Calculated properties

When a sheet of CrSBr in Pmmn (2 layers) is calculated with LDA, the E$_{vac}$ − E$_{VBM}$ is 5.6 eV. We ran HSE06@PBE on a 2D sheet of beta-MgCl$_2$ (2 layers) and found that its E$_{vac}$ − E$_{VBM}$ is 9.2 eV. When the (11-20) surface of Be3ZnS2Se2 in R3m (5.4 Å film) is calculated with WC, the E$_{vac}$ − E$_{VBM}$ is 6.1 eV. When the (11-20) surface of B2NP in R3m (8.6 Å film) is calculated with PBEsol, the E$_{vac}$ − E$_{VBM}$ is 4.9 eV. We ran PBEsol on the (100) surface of Ga2AlPAs2 in I-4m2 (4.0 Å film) and found that its E$_{vac}$ − E$_{VBM}$ is 5.4 eV. When a SnSiC$_2$(110) slab in I$\bar{4}$2d, no. 122 (6.7 Å film) is calculated with PBE, the E$_{vac}$ − E$_{VBM}$ is 5.0 eV. When a HgZnSeTe(11$\bar{2}$0) slab in R3m, no. 160 (6.6 Å film) is calculated with HSE06, the E$_{vac}$ − E$_{VBM}$ is 5.8 eV. We ran PBEsol on a 2D sheet of Pt$_4$S$_4$TeSe$_3$ (remark: doubtful) and found that its E$_{vac}$ − E$_{VBM}$ is 6.2 eV.